DFT results

[r2SCAN+rVV10] C₄H₁₀BaN₈O₆ [P1̄, triclinic]: C44 = 10.3 GPa, C55 = 11.2 GPa, C66 = 18.0 GPa, C14 = -3.9 GPa, C15 = 3.7 GPa, C16 = -2.2 GPa